[r2SCAN+rVV10] OH-terminated α-cristobalite SiO2(101) with 4.9 single Si-OH groups per nm², band of the O-H stretch of OH bonded to Si (one mode per cell) at the reacting site before the step Hf-O-H* + TiCl4 → Hf-O-TiCl3* + HCl (earlier: HfCl4 binds at O-H and loses Cl as HCl, then H2O replaces the grafted group's Cl with OH, releasing HCl (three times)), 1.6 nm² supercell (remark: not checked against measurements): infrared intensity per cell for polarization perpendicular to the surface = 7.5 km/mol
[r2SCAN+rVV10] hydroxylated (-111) face of monoclinic-phase HfO2 with singly coordinated OH at 2.3 nm⁻² and bridging OH at 2.3 nm⁻², band of the C-H stretch of CH3 bonded to C (the lower in wavenumber of 2 such; one mode per cell) at the reacting site after the step O-H* + AlEt3 → O-AlEt2* + C2H6, 1.3 nm² supercell (remark: not checked against measurements; the product may have lower forms): infrared intensity per cell for polarization perpendicular to the surface = 39 km/mol
[DFT (PBEsol)] otherwise hydrogen-saturated 2×1 silicon (001) surface, band of the Si-Si stretch of SiH2 bonded to two Si (mixed with the Si-Si stretch of SiH3 bonded to Si; one mode per cell) at the reacting site after the step Si2H6(g) → Si2H5* + H* (at the two atoms of one dimer (bare Si and bare Si)), 2.4 nm² supercell (remark: not checked against measurements; the product may have lower forms): infrared intensity per cell for polarization perpendicular to the surface = 0.0 km/mol
[DFT (PBEsol)] hydroxylated α-Al2O3(0001), with 15.3 bridging OH per nm², band of the rock of CH3 bonded to Si (mixed with the bend of OH bonded to two Al; the highest in wavenumber of 3 such; 3 modes per cell) at the reacting site before the step O-SiMe3* + AlMe3 → O-AlMe2* + SiMe4 (earlier: SiMe3(NMe2) binds at O-H and loses NMe2 as HNMe2), 1.4 nm² cell (remark: not checked against measurements; rough, from few k-points): infrared intensity per cell, sum of the two in-plane polarizations = 220 km/mol
[r2SCAN+rVV10] pristine Ir(111), band of the bend of CH bonded to two C and Ir (mixed with the C-C stretch of CH bonded to two C and Ir; the 4th highest in wavenumber of 5 such; 4 modes per cell) at the reacting site after the step RuCp2 → Ru(C5H5)* + C5H5*, 1.0 nm² supercell (remark: not checked against measurements; the product may have lower forms): infrared intensity per cell for polarization perpendicular to the surface = 0.1 km/mol
[DFT (PBEsol)] bare W(110), band of the C-C stretch of C bonded to three C and Ru (mixed with the antisymmetric deformation of CH3 bonded to C; one mode per cell) at the reacting site after the step Ru(dmbd)(CO)3 → Ru(dmbd)(CO)2* + CO* (dmbd = 2,3-dimethylbutadiene), 1.1 nm² cell (remark: not checked against measurements; the product may have lower forms): infrared intensity per cell for polarization perpendicular to the surface = 2.0 km/mol
[r2SCAN+rVV10] pristine Mo(110), band of the bend of CH bonded to two C and two Mo (mixed with the C-C stretch of CH bonded to two C and two Mo; the highest in wavenumber of 5 such; one mode per cell) at the reacting site after the step C5H5* → C5H4* + H* (earlier: Cp is adsorbed alone), 1.1 nm² supercell (remark: not checked against measurements; the product may have lower forms): infrared intensity per cell for polarization perpendicular to the surface = 0.0 km/mol
[DFT (PBEsol)] amorphous InGaZnO4 with 6.9 OH per nm², band of the bend of OH bonded to Ga (mixed with the bend of OH bonded to two Zn; the lower in wavenumber of 2 such; one mode per cell) at the reacting site before the step O-H* + O-AlCl2* → (O)2AlCl* + HCl (earlier: AlCl3 monomer binds at O-H and loses Cl as HCl), 1.2 nm² cell (remark: not checked against measurements; one small patch, and a learned potential made the glass; other bonds also changed, which the equation doesn't show): infrared intensity per cell for polarization perpendicular to the surface = 12 km/mol
[DFT (PBEsol)] β-Si3N4(0001) with 6.0 NH2 and 6.0 NH per nm², band of the N-H stretch of NH bonded to Hf and Si (one mode per cell) at the reacting site after the step N-H* + N-HfCl3* → (N)2HfCl2* + HCl (earlier: HfCl4 binds at N-H and loses Cl as HCl), 1.5 nm² cell (remark: not checked against measurements; another conformer than in r2SCAN+rVV10; the product may have lower forms): infrared intensity per cell for polarization perpendicular to the surface = 1.0 km/mol
[rev-vdW-DF2] bare Ge(001)-2×1, band of the wag of AsH2 bonded to Ge (one mode per cell) at the reacting site after the step AsH3(g) → AsH2* + H* (at the two atoms of one dimer (bare Ge and bare Ge)), 2.6 nm² supercell (remark: not checked against measurements; the product may have lower forms): infrared intensity per cell for polarization perpendicular to the surface = 4.0 km/mol
[r2SCAN+rVV10] AlN(10-10) slab with a single H adsorbed on every top-layer N and a single NH2 on every top-layer Al, band of the antisymmetric N-H stretch of weakly hydrogen-bonded NH2 bonded to Al and Hf (one mode per cell) at the reacting site after the step N-H* + Hf(NEtMe)4 → N-Hf(NEtMe)3* + HNEtMe, 0.9 nm² supercell (remark: not checked against measurements; noisy force constants; the product may have lower forms): infrared intensity per cell for polarization perpendicular to the surface = 1.0 km/mol
[DFT (PBEsol)] O/Ru(0001) at θ = 1/4 ML, hcp hollow sites, (2×2), band of the symmetric Si-C stretch of CH3 bonded to Si (one mode per cell) at the reacting site after the step SiMe3(NMe2) → SiMe3* + NMe2*, 1.0 nm² supercell (remark: not checked against measurements; the product may have lower forms): infrared intensity per cell for polarization perpendicular to the surface = 0.1 km/mol
[rev-vdW-DF2] hydroxylated m-ZrO2(001) with 7.5 bridging OH/nm², band of the Mo-O stretch of O bonded to Mo (one mode per cell) at the reacting site after the step O-H* + MoO2Cl2 → O-MoO2Cl* + HCl, 1.1 nm² supercell (remark: not checked against measurements; the product may have lower forms): infrared intensity per cell for polarization perpendicular to the surface = 70 km/mol